Ba3CaNi (R-3m), cobalt atom occupying a nickel lattice site (Co(Ni)), 1 in 7 by DFT-PBEsol => lattice constant a 8.528 Å, lattice constant c 10.42 Å, mean distance from the doped site to its 6 nearest neighbours 2.958 Å, change in volume per atom -0.890 %
HgZn2S2Se (R3m), (11-20) slab, 9.8 Å film by DFT-r2SCAN => surface energy 0.23 J/m²
rock-salt InAs (Fm-3m), manganese atom occupying an indium lattice site (Mn(In)), 1 in 16 by DFT-r2SCAN => density of states within about 0.4 eV of the Fermi level 0.479 states/eV per atom, spin polarisation near the Fermi level 5.49 %, largest spin moment on one atom 3.825 μB
KCr3O8 (P-1), neutral interstitial oxygen (O(i)), 36-atom cell by optB88-vdW => net spin moment of the cell 9 μB, largest spin moment on one atom 2.482 μB